Computed values

1. Y8IrZn2 (C2/m), (110) surface, 14.5 Å film: HSE06 near-Fermi-level density of states (DOS, window half-width ≈ 0.2 eV) 0.652 states/eV per atom
2. NiAu, film, in (001) orientation,, about 14 Å thick, with Pd for the outermost Au: HSE06 near-Fermi-level density of states (DOS, window half-width ≈ 0.2 eV) 0.254 states/eV per atom, near-E_F spin polarization -24.30 %, maximum spin magnetic moment on a single atom 1.050 μB
3. Nb2CSe2 (P-3m1, No. 164), 2D slab, 1 layer: HSEsol near-Fermi-level density of states (DOS, window half-width ≈ 0.2 eV) 0.167 states/eV per atom
4. (0001)-oriented Ta2Nb5 surface (R-3m, No. 166), 6.6 Å film: HSE06 near-Fermi-level density of states (DOS, window half-width ≈ 0.2 eV) 0.900 states/eV per atom
5. (10-10)-oriented Ti2TaCu6 surface (P6/mmm, No. 191), 12.6 Å film: r2SCAN near-Fermi-level density of states (DOS, window half-width ≈ 0.2 eV) 0.871 states/eV per atom
6. (1 0 1)-oriented Co2ZnAl3 surface (P4/mmm, No. 123), 10.9 Å film: TASK near-Fermi-level density of states (DOS, window half-width ≈ 0.2 eV) 0.321 states/eV per atom, near-E_F spin polarization 16.25 %, maximum spin magnetic moment on a single atom 1.452 μB
7. (10-11)-oriented Rh3Sn4 surface (R-3m, No. 166), 3.5 Å film: PBEsol near-Fermi-level density of states (DOS, window half-width ≈ 0.2 eV) 0.782 states/eV per atom
8. AuPd2InSn2, film, in (10-10) orientation,, about 12 Å thick (on the ordered crystal's own axes), with Pb for the outermost Sn: r2SCAN (remark: doubtful: the cells may differ in a second way, such as a distortion that only some of them made, so their differences needn't come from the stated change) near-Fermi-level density of states (DOS, window half-width ≈ 0.2 eV) 0.329 states/eV per atom
9. (11-20)-oriented Sc4Pd2AuIn surface (R-3m, No. 166), 11.8 Å film: SCAN+rVV10 near-Fermi-level density of states (DOS, window half-width ≈ 0.2 eV) 0.656 states/eV per atom
10. MgAg2Zn (Fm-3m), (110) surface, 4.5 Å film: BLYP (remark: doubtful) near-Fermi-level density of states (DOS, window half-width ≈ 0.2 eV) 0.495 states/eV per atom
11. (10-11)-oriented Ni2AuIn4 surface (R-3m, No. 166), 7.2 Å film: HSE12s near-Fermi-level density of states (DOS, window half-width ≈ 0.2 eV) 0.409 states/eV per atom
12. MgScPd4Ga2 (R-3m), (10-10) surface, 3.8 Å film: HSE06 near-Fermi-level density of states (DOS, window half-width ≈ 0.2 eV) 0.348 states/eV per atom
13. (10-10)-oriented ZrRh3Ge2 surface (P6_3/mmc, No. 194), 7.3 Å film: HSE06 near-Fermi-level density of states (DOS, window half-width ≈ 0.2 eV) 0.443 states/eV per atom
14. NiAuSn2 (Pmmn, No. 59): HSE06 near-Fermi-level density of states (DOS, window half-width ≈ 0.2 eV) 0.346 states/eV per atom
15. Y5RuIr4 (P4/mmm): HSE12s (remark: doubtful) near-Fermi-level density of states (DOS, window half-width ≈ 0.2 eV) 0.371 states/eV per atom
16. (1 1 0)-oriented full-Heusler TiMn2Ge surface (Fm-3m, No. 225), 8.2 Å film: PBEsol (remark: doubtful) near-Fermi-level density of states (DOS, window half-width ≈ 0.2 eV) 0.846 states/eV per atom, near-E_F spin polarization -49.75 %, maximum spin magnetic moment on a single atom 2.209 μB